Computed values

YScSb4 (space group Amm2), at 1 GPa
functional: DFT-PBE
maximum first-shell Sb–neighbour separation r_max: 3.762 Å
volumetric strain: -1.679 %

monoclinic Bi2 Ga1 Sb1 Te6 (space group Cm, #8), (100) in-plane biaxial strain of +1.5%
functional: rev-vdW-DF2
maximum first-shell Sb–neighbour separation r_max: 3.268 Å
out-of-plane strain ε_⊥ for the (100) orientation: -1.846 %

orthorhombic Al2 As1 Sb1 (space group Pmn21, #31), -3% strain applied along the [010] axis
functional: DFT-PBEsol
maximum first-shell Sb–neighbour separation r_max: 2.641 Å
average strain perpendicular to the loading direction: 0.774 %

marcasite-type osmium diantimonide, +2% strain applied along the [100] axis
functional: DFT-r2SCAN
maximum first-shell Sb–neighbour separation r_max: 3.220 Å
average strain perpendicular to the loading direction: -0.586 %

BiSbSe3 (space group Pnma), -2% uniaxial strain along [010]
functional: PBE+D3(BJ)
maximum first-shell Sb–neighbour separation r_max: 3.044 Å
average strain perpendicular to the loading direction: 0.571 %

GeSb2Se2Te2 (space group Imm2), at 0.5 GPa
functional: DFT-PBEsol
maximum first-shell Sb–neighbour separation r_max: 3.187 Å
volumetric strain: -1.228 %

monoclinic As4 Nb2 P3 Sb1 Ta2 (space group Cm, #8), (010) in-plane biaxial strain of -1.5%
functional: DFT-PBEsol
maximum first-shell Sb–neighbour separation r_max: 2.798 Å
out-of-plane strain ε_⊥ for the (010) orientation: 0.980 %

InGa2AlSb4 (space group Pmm2), -2.25% biaxial strain in the (100) plane
functional: DFT-PBEsol
maximum first-shell Sb–neighbour separation r_max: 2.772 Å
out-of-plane strain ε_⊥ for the (100) orientation: 1.609 %